Cs8Mn3F16 in P4/mmm / r²SCAN+U / ΔE$_f$: -2.9 eV atom⁻¹